## LiPt(310) surface (#221)
r²SCAN+rVV10 results
γ$_{surf}$: 1.57 J/m2